Calculated properties

Within PBE0-D3(BJ), the gas-phase reaction Ir(Me-amd)(cod) → Ir(cod) + Me-amd (Me-amd: N,N'-dimethylacetamidinato, cod: 1,5-cyclooctadiene) is found to have a shortest Ir-N distance to the leaving ligand in the reactant of 2.069 Å, a largest Ir-N separation between the centre and the leaving ligand in the reactant of 2.073 Å, a total Wiberg-Mayer bond order to the leaving ligand of 0.87, a total Bader charge of the departing ligand in the reactant complex of -0.44 e and an electronic dissociation energy with fragments kept at their geometries in the reactant of 517 kJ mol⁻¹.